We ran r2SCAN+rVV10 on single Co atom on freestanding monolayer h-BN with a tetravacancy (one B and its three nearest neighbours missing) (remark: not checked against measurements; the atom falls into the opening, which then holds it; leaving the opening costs more) and found that its cross-layer diffusion barrier starting at the landing site is 0.00 eV.
We ran r2SCAN+rVV10 on individual Zn atom on a substrate-free, vacancy-free h-BN single layer (remark: not checked against measurements) and found that its cross-layer diffusion barrier starting at the landing site is 7.59 eV.